Relaxed structures from a DFT study of B on Mg's site next to Ga on Mg's site in MgO (Fm-3m)

They can include metastable forms, forms that only their symmetry keeps from distorting, and reference structures, such as a clean host or a free molecule. Many lattices were held, and may come from another functional. Learned potentials proposed many of the starting structures, and made any amorphous part.

A supercell with the defect (1 B, 1 Ga, 37 Mg and 39 O atoms, charge +2), relaxed in r2SCAN:
78
Lattice="-6.3057 4.2038 -6.3057 4.2038 6.3057 -6.3057 6.3057 -4.2038 -6.3057" pbc="T T T"
O 4.188 4.21 -14.715
Mg 6.316 4.216 -14.707
Mg 2.111 4.297 -14.711
O 2.123 6.304 -14.717
Mg 0.004 8.365 -12.688
O 0.017 2.09 -12.617
O 4.195 2.097 -12.609
Mg 6.317 2.115 -12.589
O 8.404 2.099 -12.607
Mg -0.017 4.199 -12.607
O 2.104 4.199 -12.622
Mg 4.222 4.213 -12.605
O 6.296 4.191 -12.622
O 0.005 6.276 -12.601
Mg 2.096 6.31 -12.61
O 4.183 6.312 -12.562
Mg 2.084 2.202 -12.505
O 0.03 0.011 -10.547
O 4.19 -0.014 -10.506
Mg 6.337 -0.006 -10.491
O 8.415 -0.046 -10.478
O -2.115 2.133 -10.491
Mg -0.03 2.108 -10.498
O 2.108 2.089 -10.506
Mg 4.225 2.097 -10.487
O 6.306 2.074 -10.518
Mg 8.404 2.112 -10.52
Mg -2.166 4.207 -10.546
O -0.029 4.205 -10.473
Mg 2.103 4.218 -10.489
Mg 6.313 4.228 -10.455
O 4.2 4.263 -10.512
O -2.113 6.296 -10.494
Mg -0.017 6.3 -10.535
O 2.143 6.307 -10.525
Mg -2.097 8.422 -10.539
O -0.003 8.434 -10.545
Mg 2.097 0.001 -10.408
O 4.09 6.309 -8.485
Mg 6.263 -2.15 -8.389
O 4.182 -2.099 -8.413
O 6.349 -0.06 -8.412
Mg -0.012 0.022 -8.418
O 2.076 0.004 -8.394
Mg 4.211 -0.011 -8.396
Mg -2.181 2.069 -8.403
O -0.044 2.133 -8.405
Mg 2.122 2.113 -8.398
O 4.202 2.076 -8.417
Mg 6.296 2.073 -8.417
O 6.301 4.072 -8.413
Mg 0.102 4.195 -8.407
O 2.118 4.197 -8.413
Mg 4.263 4.231 -8.4
O -0.005 6.283 -8.422
Mg 2.072 6.304 -8.406
Mg -2.004 6.409 -8.427
O -2.427 4.287 -8.337
O -4.13 5.992 -8.334
B -3.682 4.735 -7.884
O -4.134 4.286 -6.629
Mg 4.171 6.313 -6.367
Mg 4.182 -2.1 -6.3
Mg 2.1 -0.009 -6.341
O 4.204 -0.005 -6.313
O -2.106 2.127 -6.305
Mg 0.004 2.096 -6.324
O 2.104 2.113 -6.322
Mg 4.208 2.1 -6.328
O 0.002 4.196 -6.318
Mg 2.122 4.2 -6.309
O 4.228 4.233 -6.316
Mg -2.002 4.187 -6.204
O 2.026 0 -4.322
Mg 2.122 2.056 -4.253
O 0.019 2.043 -4.187
Mg -2.122 2.093 -4.202
Ga 0.061 -0.004 -4.147

A supercell with the defect (1 B, 1 Ga, 37 Mg and 39 O atoms, charge +2), relaxed in HSE06:
78
Lattice="-6.3057 4.2038 -6.3057 4.2038 6.3057 -6.3057 6.3057 -4.2038 -6.3057" pbc="T T T"
O 4.188 4.21 -14.715
Mg 6.316 4.216 -14.707
Mg 2.111 4.298 -14.711
O 2.124 6.304 -14.717
Mg 0.005 8.363 -12.689
O 0.017 2.089 -12.618
O 4.195 2.097 -12.609
Mg 6.317 2.115 -12.589
O 8.404 2.099 -12.607
Mg -0.017 4.199 -12.607
O 2.104 4.199 -12.622
Mg 4.222 4.213 -12.605
O 6.296 4.19 -12.623
O 0.005 6.275 -12.6
Mg 2.097 6.31 -12.609
O 4.182 6.312 -12.558
Mg 2.084 2.203 -12.503
O 0.031 0.011 -10.548
O 4.19 -0.014 -10.506
Mg 6.338 -0.007 -10.491
O 8.416 -0.047 -10.478
O -2.115 2.134 -10.491
Mg -0.03 2.108 -10.497
O 2.108 2.088 -10.505
Mg 4.225 2.097 -10.487
O 6.306 2.073 -10.519
Mg 8.404 2.112 -10.521
Mg -2.167 4.208 -10.547
O -0.03 4.204 -10.472
Mg 2.103 4.219 -10.488
Mg 6.313 4.228 -10.455
O 4.2 4.268 -10.512
O -2.114 6.295 -10.495
Mg -0.017 6.299 -10.536
O 2.146 6.307 -10.526
Mg -2.096 8.423 -10.54
O -0.003 8.435 -10.546
Mg 2.096 0.001 -10.406
O 4.087 6.309 -8.492
Mg 6.261 -2.151 -8.39
O 4.181 -2.098 -8.413
O 6.35 -0.061 -8.413
Mg -0.012 0.022 -8.418
O 2.075 0.004 -8.393
Mg 4.212 -0.011 -8.396
Mg -2.183 2.068 -8.402
O -0.045 2.133 -8.405
Mg 2.122 2.113 -8.398
O 4.201 2.075 -8.418
Mg 6.296 2.072 -8.417
O 6.3 4.068 -8.413
Mg 0.104 4.194 -8.407
O 2.119 4.197 -8.413
Mg 4.264 4.231 -8.4
O -0.005 6.282 -8.422
Mg 2.072 6.304 -8.407
Mg -2.002 6.41 -8.427
O -2.432 4.289 -8.335
O -4.127 5.989 -8.331
B -3.677 4.74 -7.879
O -4.133 4.288 -6.634
Mg 4.17 6.314 -6.368
Mg 4.182 -2.1 -6.3
Mg 2.099 -0.009 -6.341
O 4.204 -0.005 -6.313
O -2.106 2.127 -6.305
Mg 0.004 2.095 -6.324
O 2.104 2.114 -6.323
Mg 4.208 2.1 -6.329
O 0.002 4.195 -6.318
Mg 2.122 4.2 -6.308
O 4.229 4.235 -6.316
Mg -2 4.187 -6.202
O 2.019 0 -4.324
Mg 2.123 2.055 -4.254
O 0.02 2.038 -4.187
Mg -2.122 2.092 -4.202
Ga 0.063 -0.004 -4.145

A supercell with the defect (1 B, 1 Ga, 37 Mg and 39 O atoms, charge +2), relaxed in PBEsol:
78
Lattice="-6.3057 4.2038 -6.3057 4.2038 6.3057 -6.3057 6.3057 -4.2038 -6.3057" pbc="T T T"
O 4.187 4.211 -14.715
Mg 6.316 4.216 -14.708
Mg 2.11 4.292 -14.711
O 2.123 6.305 -14.717
Mg 0.005 8.367 -12.686
O 0.018 2.09 -12.617
O 4.192 2.094 -12.613
Mg 6.317 2.115 -12.59
O 8.405 2.099 -12.607
Mg -0.017 4.2 -12.606
O 2.104 4.2 -12.622
Mg 4.221 4.214 -12.605
O 6.296 4.191 -12.621
O 0.006 6.277 -12.601
Mg 2.097 6.311 -12.61
O 4.184 6.312 -12.56
Mg 2.084 2.199 -12.508
O 0.031 0.01 -10.549
O 4.19 -0.013 -10.506
Mg 6.335 -0.005 -10.492
O 8.415 -0.046 -10.478
O -2.113 2.133 -10.492
Mg -0.028 2.108 -10.498
O 2.108 2.088 -10.505
Mg 4.224 2.098 -10.487
O 6.306 2.076 -10.519
Mg 8.405 2.112 -10.52
Mg -2.164 4.208 -10.543
O -0.03 4.205 -10.473
Mg 2.103 4.218 -10.489
Mg 6.313 4.229 -10.455
O 4.2 4.261 -10.513
O -2.113 6.296 -10.493
Mg -0.016 6.302 -10.534
O 2.145 6.307 -10.525
Mg -2.097 8.422 -10.538
O -0.002 8.434 -10.546
Mg 2.098 0.001 -10.413
O 4.097 6.309 -8.487
O 4.183 -2.099 -8.413
Mg 6.265 -2.149 -8.39
O 6.349 -0.06 -8.412
Mg -0.011 0.022 -8.419
O 2.076 0.004 -8.394
Mg 4.211 -0.01 -8.396
Mg -2.179 2.071 -8.403
O -0.044 2.133 -8.404
Mg 2.12 2.113 -8.398
O 4.202 2.078 -8.417
Mg 6.297 2.074 -8.416
O 6.302 4.079 -8.412
Mg 0.098 4.195 -8.406
O 2.12 4.198 -8.412
Mg 4.264 4.231 -8.4
O -0.005 6.283 -8.421
Mg 2.074 6.304 -8.406
Mg -2.007 6.406 -8.426
O -2.428 4.281 -8.343
O -4.136 5.99 -8.34
B -3.692 4.724 -7.894
O -4.141 4.28 -6.63
Mg 4.174 6.313 -6.366
Mg 4.184 -2.1 -6.3
Mg 2.1 -0.008 -6.34
O 4.203 -0.004 -6.312
O -2.105 2.128 -6.304
Mg 0.005 2.096 -6.321
O 2.103 2.113 -6.321
Mg 4.207 2.101 -6.327
O 0.003 4.197 -6.319
Mg 2.122 4.2 -6.308
O 4.228 4.233 -6.315
Mg -2.004 4.188 -6.207
O 2.025 0 -4.315
O 0.019 2.044 -4.187
Mg -2.119 2.092 -4.202
Mg 2.121 2.057 -4.25
Ga 0.063 -0.005 -4.145

A supercell with the defect (1 B, 1 Ga, 37 Mg and 39 O atoms, charge +2), relaxed in RPBE:
78
Lattice="-6.3057 4.2038 -6.3057 4.2038 6.3057 -6.3057 6.3057 -4.2038 -6.3057" pbc="T T T"
O 4.187 4.211 -14.716
Mg 6.315 4.217 -14.709
Mg 2.109 4.287 -14.711
O 2.122 6.305 -14.718
Mg 0.005 8.369 -12.685
O 0.018 2.09 -12.617
O 4.192 2.094 -12.614
Mg 6.317 2.115 -12.591
O 8.405 2.099 -12.606
Mg -0.017 4.2 -12.606
O 2.104 4.2 -12.623
Mg 4.22 4.213 -12.606
O 6.296 4.192 -12.62
O 0.006 6.278 -12.602
Mg 2.096 6.312 -12.613
O 4.185 6.312 -12.568
Mg 2.084 2.199 -12.509
O 0.031 0.01 -10.55
O 4.19 -0.011 -10.506
Mg 6.334 -0.004 -10.493
O 8.415 -0.047 -10.478
O -2.112 2.132 -10.492
Mg -0.028 2.107 -10.499
O 2.106 2.087 -10.506
Mg 4.223 2.099 -10.488
O 6.306 2.077 -10.518
Mg 8.406 2.111 -10.519
Mg -2.162 4.207 -10.542
O -0.032 4.206 -10.473
Mg 2.099 4.216 -10.489
O 4.199 4.249 -10.514
Mg 6.315 4.226 -10.457
O -2.113 6.297 -10.493
Mg -0.015 6.303 -10.534
O 2.137 6.307 -10.524
Mg -2.097 8.421 -10.538
O -0.002 8.435 -10.548
Mg 2.098 0.001 -10.42
O 4.103 6.307 -8.475
O 4.183 -2.1 -8.413
Mg 6.266 -2.148 -8.389
O 6.348 -0.06 -8.411
Mg -0.011 0.022 -8.421
O 2.076 0.005 -8.396
Mg 4.211 -0.009 -8.396
Mg -2.178 2.074 -8.404
O -0.046 2.134 -8.405
Mg 2.118 2.112 -8.398
O 4.202 2.079 -8.416
Mg 6.298 2.075 -8.415
O 6.301 4.087 -8.413
Mg 0.092 4.196 -8.406
O 2.12 4.198 -8.412
Mg 4.262 4.228 -8.399
O -0.006 6.283 -8.421
Mg 2.074 6.303 -8.404
Mg -2.007 6.406 -8.426
O -2.423 4.279 -8.344
O -4.138 5.993 -8.342
B -3.69 4.724 -7.893
O -4.142 4.277 -6.626
Mg 4.175 6.311 -6.364
Mg 4.185 -2.101 -6.3
Mg 2.102 -0.008 -6.339
O 4.204 -0.004 -6.312
O -2.104 2.128 -6.304
Mg 0.005 2.097 -6.322
O 2.103 2.112 -6.32
Mg 4.207 2.102 -6.326
O 0.003 4.199 -6.319
Mg 2.122 4.2 -6.307
O 4.228 4.232 -6.313
Mg -2.004 4.189 -6.207
O 2.036 -0.001 -4.308
Mg -2.118 2.093 -4.202
O 0.019 2.055 -4.187
Mg 2.122 2.058 -4.248
Ga 0.064 -0.006 -4.143
